Calculated properties

| Crystal | Symmetry | System | Theory | Remark | Result |
|---|---|---|---|---|---|
| CuAl2 | I4/mcm | Ru on Cu's site | r²SCAN | - | relaxation volume V$_{rel}$ calculated with a supercell of 192 lattice sites 3.9 Å3; shortest defect–Cu distance 2.51 Å; Bader charge of the Ru defect atom -4.14 e |
| tetragonal ZrO$_2$ in P42/nmc with La at 3.12% and Ga at 3.12% of the cation sites and O vacancies at 1.56% of the O sites for charge neutrality | - | stress-free, one quasi-random Zr30LaGaO63 cell | r²SCAN | the same calculation in r2SCAN+rVV10 missed its lab check | mean static dielectric constant at fixed strain 48.2; smallest eigenvalue of the static ε$_r$ tensor at zero strain change 20.3; intermediate principal low-frequency dielectric constant at constant strain, ionic plus electronic 53.8; maximum principal static dielectric constant, strain-clamped 70.6 |
| the reaction CH3C(CH)CHC(CH2)CH3* → CH3C(CH)CHC(CH)CH3* + H* on Ru(10-15) | - | - | RPBE//rev-vdW-DF2 | not checked against measurements | surface reaction energy ΔE, each adsorbate in its own cell -0.40 eV |
| m-HfO$_2$ | - | Mo$_\text{i}$ defect, with the pure elements as reservoirs | HSE06 | a lower state may be missing; an unsure finite-size correction; a hybrid suits this metal reservoir poorly; not checked against measurements | formation energy E$_f$ of the defect with charge +6 for a Fermi level at the top of the valence band -7.80 eV |
| 4H-SiC | P63mc | As on Si's site next to N on C's site, 4H polytype, charge 0, on the Si site with 4 C at 1.88 to 1.89 Å and the C site with 4 Si at 1.88 to 1.90 Å, atom: As with 3 C at 1.96 to 1.98 Å, part of the defect | HSE06 ΔSCF on r²SCAN geometries | such values missed their lab check | As 3d core-level shift with respect to As_Si in the +1 charge state -2.18 eV |
| bare α-Al2O3(0001) | - | C atom (in CH3; bonded to 3 H, and to Al of the surface) of reacted SiMe3F (split into C2H6FSi (on Al and O) and CH3 (on Al)), coverage 0.73 per nm² | r²SCAN ΔSCF on r²SCAN+rVV10 geometries | not checked against measurements; other products may be lower | core-level C 1s binding-energy shift (relative to C bonded to 3 H and Si in gaseous SiMe3F) -1.91 eV; initial-state part of the C 1s shift (relative to C bonded to 3 H and Si in gaseous SiMe3F) -0.78 eV; final-state (screening) part of the C 1s shift (relative to C bonded to 3 H and Si in gaseous SiMe3F) -1.13 eV |
| gaseous Mo(CO)5(PH3) | - | name: pentacarbonyl(phosphine)molybdenum | r²SCAN-D4//ωB97X-D3(BJ) | not checked against measurements; the ion is at best metastable | adiabatic electron affinity E$_{ea}$ 0.81 eV; VDE of the anion 0.83 eV |
| GaRhLi$_2$ | F$\bar{4}$3m, no. 216 | r2SCAN structure | LAK + Boltzmann transport with a constant mean free path | the same calculation in r2SCAN missed its lab check; the mean Hall coefficient's sign depends on the scattering that is assumed | ordinary low-field Hall coefficient R$_H$ at 295 K (negative for electrons) -0.265 ×10⁻¹⁰ m³/C |
| Re (hcp) bicrystal with a (20$\bar{2}$5) symmetric tilt boundary, rotation axis [1$\bar{2}$10] | - | - | PBEsol | the same calculation in r2SCAN missed its lab check; a lower structure may exist | γ$_{GB}$ 1.350 J/m2 |
| AlN | - | H$_\text{i}$–V$_\text{Al}$, charge -2, Cs symmetry, local vibrational mode: the 2nd highest of 3, a bend or wag of H across its bond to N | PBEsol at r²SCAN's lattice | - | wave number within the harmonic approximation 981 1/cm |
| non-crystalline InGaZnO$_4$ formed by cooling at 270 kelvin per picosecond | - | Ga atom (neighbours O at 1.92, 1.93, 2.01, 2.15 and 2.33 Å; H at 1.67 Å; nearest metal Ga at 2.83 Å; 1.67 Å from the defect) at an O vacancy holding one H (charge +1; as H on metal; the missing O was bonded to 1 In, 1 Ga and 2 Zn; nearest metals Ga at 1.9 Å, In at 2.2 Å, Zn at 2.3 Å, Zn at 2.5 Å and Zn at 3.6 Å) | r²SCAN | not checked against measurements; a learned potential made the glass; includes a lasting rearrangement of the glass; without the cell's charged background, about 0.2 eV higher per unit of positive charge; with the core hole its sign may differ | initial-state Ga 1s core-level shift (CLS) from the mean Ga binding energy in the defect-free film 0.07 eV; change in the atom's initial-state Ga 1s binding energy on introducing the defect 0.19 eV |
| pristine molybdenum (110) substrate | - | intact adsorbed MoF6, coverage 0.89 per nm² | r²SCAN on r²SCAN+rVV10 geometries | at best metastable, as a reacted form is lower | work function after adsorption 5.42 eV |
| In$_3$Pd$_2$ | P$\bar{3}$m1, no. 164 | r2SCAN structure | r²SCAN + SOC | - | average Fermi velocity 10.1 ×10⁵ m/s |
| amorphous indium gallium oxide with an atomic In:Ga ratio of 1:2 | - | O atom (bonded to 2 In and 1 Ga; 2.54 Å from the defect) at an O vacancy holding two H (charge 0; as two H on metals; the missing O was bonded to 1 In and 2 Ga; nearest metals Ga at 1.9 Å, In at 2.4 Å, In at 3.1 Å, Ga at 3.3 Å and Ga at 3.4 Å) | r²SCAN | not checked against measurements; a learned potential made the glass; includes a lasting rearrangement of the glass; with the core hole its sign may differ | initial-state O 1s core-level shift (CLS) from the mean O binding energy in the defect-free film -1.15 eV; change in the atom's initial-state O 1s binding energy on introducing the defect -0.33 eV |
| NiSi2 | - | (112) surface, fluorite structure, unreconstructed, terrace ending in a whole Si-Ni-Si layer, vicinal to (111), lowest-energy edge termination in PBEsol at midway chemical potentials, whose least coordinated atom is Si with 5 neighbours, stoichiometric | PBEsol | not checked against measurements | work function φ 4.86 eV |
| pristine aluminum (111) substrate | - | C atom (in CH3; bonded to 3 H, and to Al of the surface) of the adsorbed product of the step SiMe3* → SiMe2* + Me* (earlier: SiMe3(NMe2) dissociates at its bond to NMe2), coverage 0.91 per nm² | r²SCAN+rVV10 | the product may have lower forms | smallest bond length d(C–H) 1.09 Å; C-H bond length (max) 1.10 Å; C–Al(surf) bond length 1.98 Å; height along the surface normal, measured from the adsorbate-free slab's topmost heavy atom 3.6 Å |
| loss of NCO from gas-phase ScCl$_2$(NCO)⁺ to form ScCl$_2$⁺ | - | - | ωB97M-V//ωB97X-D3(BJ) | not checked against measurements | ΔE$_{diss}$(0 K) 1.68 eV |
| AlAs | - | S$_\text{As}$ defect | r²SCAN with HSE06 band edges | this method missed its lab check | most positive stable charge state 1 e; minimum stable charge state 0.00 e |
| Al grain-boundary diffusion in the Σ = 11 (113)[1$\bar{1}$0] symmetric tilt GB of FCC Cu | - | - | RPBE | the same calculation in r2SCAN missed its lab check | diffusion barrier of the Al_CuV_Cu pair along [1$\bar{1}$0] 0.29 eV; diffusion barrier of the Al_CuV_Cu pair along [33$\bar{2}$] 0.70 eV; Al interstitial(cy) migration barrier along [1$\bar{1}$0] 0.63 eV; Al interstitial(cy) migration barrier along [33$\bar{2}$] 0.72 eV |
| interstitial Cl in amorphous In-Ga-Zn oxide (In:Ga:Zn = 1:3:2) | - | Fermi level at the conduction band minimum, against ½Cl2 | HISS | a learned potential made the glass; not checked against measurements | root-mean-square deviation of the formation energy from its site average, charge -1 0.39 eV |
| rs-GaN with 16.7 cation% Ca and 8.33 cation% Ta | - | stress-free, one quasi-random Ga36Ca8Ta4N48 cell | r²SCAN+rVV10 | not checked against measurements | cell parameter a 4.435 Å |
| hydroxylated anatase TiO$_2$ (001) facet with 4.7 singly coordinated OH groups per nm² | - | surface Ti atom (bonded to 5 O, and to Cl of the adsorbate; 1.6 Å below the adsorbate-free surface's top heavy atom) beside the adsorbed product of the step O-H* + TiCl4 → O-TiCl3* + HCl, coverage 0.78 per nm² | HSE06 ΔSCF on r²SCAN+rVV10 geometries | its lab check passed, but had no case like this; the real surface's full reconstruction is left out; its calibration, in a metal, may not carry over; the product may have lower forms; less sure for a transition metal in a compound | BE(Ti 2p3/2) relative to E$_{vac}$ of the surface prior to adsorption (single-line experimental calibration) 463.73 eV |
| O-O dimer formed by self-trapped holes (peroxide, defect charge +2) in an amorphous oxide with cation ratio In:Ga:Zn = 1:1:2 | - | on atoms within a few Å of an O site at the top of the valence band, originally bonded to Zn at 1.83 Å, Zn at 1.91 Å, Zn at 1.92 Å, Fermi level at the conduction band minimum, against the perfect film | HISS | a learned potential made the glass; not checked against measurements, and a related check on crystals missed; one site in one model | defect formation energy E^f[X^q] for q = +2 4.82 eV |
| gas-phase silylation reaction ScBr$_3$ + SiH$_2$Cl$_2$ → Sc(SiHCl$_2$)Br$_2$ + HBr | - | - | collision-limit rate theory on PBE0-D3(BJ)//ωB97X-D3(BJ) | not checked against measurements; no saddle was found, and the real rate may be far lower | upper bound on log10 k$_{HPL}$ at 100 °C (k in cm³/molecule/s) -30.1; upper bound on log10 k$_{HPL}$ at 200 °C (k in cm³/molecule/s) -25.8; upper bound on log10 k$_{HPL}$ at 300 °C (k in cm³/molecule/s) -23.0; upper bound on log10 k$_{HPL}$ at 400 °C (k in cm³/molecule/s) -21.0 |